First-principles data

ordered In$_{0.25}$Ga$_{0.75}$Sb in P$\bar{4}$3m, No. 215 / r²SCAN+rVV10 / density 5.62 g/cm^3 / E$_{compound}$ − E$_{competing}$ phases 14 meV atom⁻¹ / cohesive energy (E$_{coh}$) 3.06 eV atom⁻¹
TiSi2-type TiGe$_{2}$ / LDA / density 7.09 g/cm^3 / E$_{compound}$ − E$_{competing}$ phases -54 meV atom⁻¹ / Fermi-level density of states 0.35 per eV per atom [measured: density = 6.69 g/cm³ (TiSi2 type, X-ray)]
La$_{2}$Pt$_{6}$Si in P$\bar{3}$m1, No. 164 / r2SCAN / density 14.53 g/cm^3 / E$_{compound}$ − E$_{competing}$ phases 42 meV atom⁻¹ / cohesive energy (E$_{coh}$) 6.26 eV atom⁻¹ / Fermi-level density of states 0.36 per eV per atom
GaGeO$_{2}$ in R$\bar{3}$m, No. 166 / r2SCAN / density 6.13 g/cm^3 / E$_{compound}$ − E$_{competing}$ phases 183 meV atom⁻¹ / cohesive energy (E$_{coh}$) 4.56 eV atom⁻¹ / Fermi-level density of states 0.10 per eV per atom
VCo2B4 in Immm / r2SCAN / density 6.55 g/cm^3 / E$_{compound}$ − E$_{competing}$ phases -4 meV atom⁻¹ / cohesive energy (E$_{coh}$) 6.07 eV atom⁻¹ / Fermi-level density of states 0.30 per eV per atom
Cu$_{2}$CdSnSe$_{2}$S$_{2}$ in C2, No. 5 / r²SCAN+rVV10 / density 5.36 g/cm^3 / E$_{compound}$ − E$_{competing}$ phases 19 meV atom⁻¹ / cohesive energy (E$_{coh}$) 3.54 eV atom⁻¹
Nb$_{24}$B$_{16}$P in I4/m, No. 87, nonmagnetic calculation / r2SCAN / density 7.65 g/cm^3 / cohesive energy (E$_{coh}$) 6.84 eV atom⁻¹ / Fermi-level density of states 0.292 per eV per atom
CuAu-ordered Ga$_{0.5}$Al$_{0.5}$As / r2SCAN / density 4.48 g/cm^3 / E$_{compound}$ − E$_{competing}$ phases 4 meV atom⁻¹ / cohesive energy (E$_{coh}$) 3.58 eV atom⁻¹
HgCd3Te4 in I-42m / r2SCAN / density 6.16 g/cm^3 / E$_{compound}$ − E$_{competing}$ phases 3 meV atom⁻¹ / cohesive energy (E$_{coh}$) 2.07 eV atom⁻¹
In$_{5}$Bi$_{2}$Sb in Fmmm, No. 69, nonmagnetic calculation / r²SCAN+rVV10 / density 8.30 g/cm^3 / cohesive energy (E$_{coh}$) 2.60 eV atom⁻¹ / Fermi-level density of states 0.471 per eV per atom
Mg$_{17}$Al$_{11}$Pb in Cm, No. 8 / r2SCAN / density 2.60 g/cm^3 / E$_{compound}$ − E$_{competing}$ phases 30 meV atom⁻¹ / cohesive energy (E$_{coh}$) 2.47 eV atom⁻¹ / Fermi-level density of states 0.31 per eV per atom
half-Heusler ZrRhSb / r2SCAN / density 8.39 g/cm^3 / E$_{compound}$ − E$_{competing}$ phases -315 meV atom⁻¹ / cohesive energy (E$_{coh}$) 5.68 eV atom⁻¹